DFT results

Within DFT-r2SCAN, La2Fe2Al2C (space group C2/m) (+0.8% biaxial strain in the (001) plane) is found to have an atomic volume of 19.3 A^3/atom.

Within SevenNet-l3i5 (machine-learned potential), Mg8Cu2AlZn (space group P422) (+1% uniaxial strain along [001]) (remark: without LO-TO splitting) is found to have a maximum zone-center phonon frequency (no LO-TO splitting) of 276 1/cm.

Within DFT-r2SCAN, trigonal Zr<sub>5</sub>TiN<sub>6</sub> (space group P-3m1, trigonal) is found to have a density of states N(E) averaged over approximately E<sub>F</sub> ± 0.4 eV of 0.348 states/eV per atom.

Sc3Sb (space group Pm-3n) was studied in DFT-r2SCAN, where its atomic volume equals 22.8 A^3/atom.

Within DFT-HSE06, tetragonal Mg<sub>2</sub>ZrIn (space group P4/mmm, tetragonal) is found to have an atomic volume of 22.4 A^3/atom.

Within DFT-HSE06, monoclinic MgCu<sub>2</sub>GeTe<sub>3</sub>Se (space group Cm, monoclinic) is found to have a computed minimum direct energy gap of 1.015 eV and a directionally averaged hole effective mass (harmonic mean) of 0.278 m_0.

Within OFR2, monoclinic Ti<sub>3</sub>NbAl<sub>4</sub> (space group Pm, monoclinic) is found to have a density of states N(E) averaged over approximately E<sub>F</sub> ± 0.2 eV of 0.607 states/eV per atom.

hexagonal MoN<sub>2</sub> (space group P-6m2, hexagonal) (at 16 GPa) was studied in PBEsol on HSE06 bands+SOC, where its one-third of the trace of the electron mobility tensor at 300 K equals 843.1 cm2/V·s, its basal-plane component of the electron mobility tensor at 300 K equals 975.3 cm2/V·s, its electron mobility μ<sub>e</sub> in the c direction at 300 K equals 578.7 cm2/V·s, its hole mobility μ<sub>h</sub> at 300 K (averaged over directions) equals 3425 cm2/V·s, its basal-plane μ<sub>p</sub> at 300 K equals 2186 cm2/V·s and its out-of-plane (c-axis) hole mobility at 300 K equals 5904 cm2/V·s.

rhombohedral NaGaIn<sub>2</sub>Cl<sub>6</sub> (space group R-3, rhombohedral) was studied in DFT-r2SCAN, where its lowest ω<sub>opt</sub>(Γ) (< 0 if imaginary) equals 37.89 1/cm, its ε<sub>∞</sub> (isotropic average) equals 3.702, its orientationally averaged refractive index in the long-wavelength limit equals 1.924 and its double refraction (n<sub>e</sub> − n<sub>o</sub>) equals 0.052.

IrPt3 (space group Pmmm) was studied in DFT-PBEsol, where its density of states N(E) averaged over approximately E<sub>F</sub> ± 0.2 eV equals 1.567 states/eV per atom, its Fermi-surface average of v<sub>F</sub> equals 3.215 10⁵ m/s, its direction-averaged Drude plasma frequency equals 6.849 eV and its bulk resistivity × MFP, directional mean equals 4.683 10⁻¹⁶ Ω m².

rhombohedral Cs<sub>3</sub>Ga<sub>3</sub>Sb<sub>2</sub>AsH<sub>3</sub> (space group R3, rhombohedral) was studied in optB88-vdW, where its E<sub>f</sub> equals -0.39 eV/atom.

CsRbO (space group F-43m) was studied in RS-DDH, where its computed minimum direct energy gap equals 4.146 eV.

Within PET-OMAD-S (machine-learned potential), cubic ordered Zr<sub>0.25</sub>Ti<sub>0.75</sub> (space group Pm-3m, cubic) is found to have a max. Γ phonon freq. (computed cell) of 184.3 1/cm and a mixing enthalpy (reference states: Zr and Ti, both in space group Fm-3m) of 28.58 meV per atom.

wurtzite CdSe was studied in DFT-PBEsol, where its energy relative to zinc blende equals 1.06 meV per atom.

Within r²SCAN+D3(BJ), monoclinic CoAsO<sub>4</sub> (space group C2/m, monoclinic) (biaxial ε<sub>∥</sub> = +2.4%, (100) plane) is found to have a largest As–ligand distance in the first coordination shell of 1.914 Å and a strain perpendicular to the (100) plane of -1.534 %.

Within DD-r²SCANH+SOC, rhombohedral In<sub>2</sub>PbI<sub>6</sub> (space group R3, rhombohedral) is found to have a computed bandgap energy of 2.16 eV.

Within DFT-PBEsol, monoclinic Nb<sub>10</sub>SnPb (space group C2/m, monoclinic) (uniaxial strain ε = -0.75% along [100]) (remark: without LO-TO splitting) is found to have a maximum zone-center phonon frequency (no LO-TO splitting) of 248 1/cm.

NbPt (space group P2/m) (on the lattice of NbCu) was studied in DFT-r2SCAN, where its density of states N(E) averaged over approximately E<sub>F</sub> ± 0.2 eV equals 0.485 states/eV per atom.

Within DFT-r2SCAN, monoclinic LaY<sub>4</sub>Ta<sub>2</sub>O<sub>12</sub> (space group Cm, monoclinic) is found to have an atomic volume of 13.8 A^3/atom.

Within EV93, monoclinic RbC<sub>2</sub>N<sub>2</sub>Br (space group C2/m, monoclinic) (biaxial ε<sub>∥</sub> = -1.5%, (001) plane) is found to have a computed minimum direct energy gap of 5.571 eV.

Within PET-OMat-S+D3(BJ) (machine-learned potential), monoclinic YAgS<sub>2</sub> (space group P2/m, monoclinic) (remark: without LO-TO splitting) is found to have a maximum zone-center phonon frequency (no LO-TO splitting) of 324 1/cm.

tetragonal ZnSn<sub>3</sub> (space group I4/mmm, tetragonal) was studied in rev-vdW-DF2, where its E<sub>f</sub> equals 0.07 eV/atom.

cubic LiZrCu<sub>4</sub> (space group F-43m, cubic) was studied in DFT-r2SCAN, where its unit-cell parameter a equals 6.916 Å, its volumetric mass density equals 7.076 g/cm³ and its avg. NN distance r<sub>NN</sub> equals 2.574 Å.

In experiments on unstrained SnS2 (P-3m1), the band gap is 2.17 eV. Within N12-SX, SnS2 (space group R-3m) (+1.6% biaxial strain in the (0001) plane) is found to have a computed bandgap energy of 2.16 eV.

Within DFT-PBEsol, rhombohedral BaLa<sub>2</sub>HfO<sub>6</sub> (space group R3, rhombohedral) (lattice parameters set to SrLa<sub>2</sub>HfO<sub>6</sub> values) is found to have a lowest ω<sub>opt</sub>(Γ) (< 0 if imaginary) of 97.77 1/cm, an ε<sub>∞</sub> (isotropic average) of 4.542, an orientationally averaged refractive index in the long-wavelength limit of 2.131 and a double refraction (n<sub>e</sub> − n<sub>o</sub>) of -0.063.

wurtz-stannite AgCd<sub>2</sub>GaSe<sub>4</sub> (space group Pmn2<sub>1</sub>, orthorhombic) was studied in DFT-r2SCAN, where its atomic volume equals 26.9 A^3/atom.

Within DFT-HSE06, TaRuGe (space group P-6m2) is found to have an atomic volume of 15.1 A^3/atom.

Within DFT-r2SCAN, orthorhombic Ta<sub>2</sub>ZrTiN<sub>4</sub> (space group Cmmm, orthorhombic) is found to have an atomic volume of 10.7 A^3/atom.

tetragonal Ti<sub>2</sub>AlAg (space group P4/mmm, tetragonal) was studied in DFT-PBEsol, where its C<sub>13</sub> equals 110.4 GPa, its C<sub>33</sub> equals 180.4 GPa, its C<sub>44</sub> equals 89.48 GPa, its Poisson's ratio from the Hill-averaged bulk and shear moduli equals 0.384, its polycrystalline longitudinal elastic wave velocity v<sub>l</sub> equals 5.281 km/s and its S-wave velocity of the polycrystalline material equals 2.293 km/s.

Within DFT-PBEsol, monoclinic Mg<sub>2</sub>Bi<sub>2</sub>S<sub>4</sub>BrCl (space group Cm, monoclinic) is found to have a S-wave velocity of the polycrystalline material of 2.212 km/s and a θ<sub>D</sub> from the mean sound velocity of 258.1 K.

trigonal Li<sub>5</sub>Cd<sub>4</sub> (space group P-3m1, trigonal) (lattice parameters set to Li<sub>5</sub>In<sub>4</sub> values) was studied in DFT-PBEsol, where its density of states N(E) averaged over approximately E<sub>F</sub> ± 0.2 eV equals 0.377 states/eV per atom.

trigonal Ga<sub>3</sub>AlSbAs<sub>3</sub> (space group P3m1, trigonal) was studied in SevenNet-l3i5 (machine-learned potential) (remark: without LO-TO splitting), where its maximum zone-center phonon frequency (no LO-TO splitting) equals 310 1/cm.